First-principles data

B3LYP-D4/C-PCM run on first transition state in the aqueous oxidation of the Si-Ge bond of SiH(OH)2-GeH3 (a cluster model of SiGe) by H2O2 with HCl, 3 further explicit waters, etchant at 1 mol/L, its parts already together, multistep oxidation; at this point: Si-O forms and H transfer finished: Si-Ge bond distance (bond to the leaving group) = 2.393 Å, abs(ν_imag) = 376 cm-1, Si···O distance for the bond being formed = 2.185 Å, bond angle between the attacking and departing groups = 84 °
B3LYP-D4/C-PCM run on intermediate in the aqueous cleavage of the Si-Ge bond of Si(GeH3)3-GeH3 (a cluster model of SiGe) by HF2⁻ with NH4⁺, 3 further explicit waters, etchant at 1 mol/L, its parts already together, direct path with no adduct; at this point: with the bond broken and a new group on the center finished: Si-Ge bond distance (bond to the leaving group) = 3.888 Å, new-bond length d(Si–F) = 1.675 Å, angle θ between the newly formed bond and the bond to the leaving group (LG) = 176 °
B3LYP-D4/C-PCM run on the second transition state in the aqueous oxidation of the Si-Ge bond of SiH2(OH)-GeH3 (a cluster model of SiGe) by H2O2 with F⁻, 3 further explicit waters, etchant at 1 mol/L, its parts already together, multistep oxidation; at this point: 2 H transfers finished: Si-Ge bond distance (bond to the leaving group) = 2.413 Å, abs(ν_imag) = 766 cm-1
B3LYP-D4/C-PCM run on first intermediate in the aqueous cleavage of the Si-Ge bond of SiH3-GeH3 (a cluster model of SiGe) by F⁻ with NH4⁺, 3 further explicit waters, etchant at 1 mol/L, its parts already together, associative path; at this point: adduct finished: Si-Ge bond distance (bond to the leaving group) = 2.541 Å, new-bond length d(Si–F) = 1.837 Å, angle θ between the newly formed bond and the bond to the leaving group (LG) = 177 °
B3LYP-D4/C-PCM run on second intermediate in the aqueous cleavage of the Si-Ge bond of SiH-Ge at a corner of a ten-atom cage cut from silicon and capped with H, as on a (111) face, with Si elsewhere (a cluster model of SiGe) by HF, 3 further explicit waters, etchant at 1 mol/L, associative path; at this point: with the bond broken and a new group on the center finished: Si-Ge bond distance (bond to the leaving group) = 3.682 Å, new-bond length d(Si–F) = 1.674 Å, angle θ between the newly formed bond and the bond to the leaving group (LG) = 171 °
B3LYP-D4/C-PCM run on the third transition state in the aqueous cleavage of the Si-Ge bond of Si(GeH3)(OH)2-GeH3 (a cluster model of SiGe) by HF with HCl, 3 further explicit waters, etchant at 1 mol/L, its parts already together, associative path; at this point: Si-Ge breaks finished: Si-Ge bond distance (bond to the leaving group) = 3.268 Å, abs(ν_imag) = 46 cm-1
B3LYP-D4/C-PCM run on third TS in the Si-Ge bond-breaking reaction between OH⁻(aq) and the SiGe model cluster Si(GeH3)(OH)2-GeH3, 4 further explicit waters, etchant at 1 mol/L, associative path; at this point: H transfer finished: Si-Ge bond distance (bond to the leaving group) = 4.119 Å, abs(ν_imag) = 1408 cm-1